Computed values

Crystal & Symmetry & Case & Functional & Remark & Result \\
\hline
Zr4C3O & Cmmm & (201) surface & r²SCAN & - & surface energy 1.62 J/m2 \\
WRu2 intermetallic & I4_1/amd & - & r2SCAN, intrinsic part, bands filled at 300 K & two meshes differ by 39 & SHC for spin along the spin-current direction (r2SCAN) 19 ħ/e S/cm \\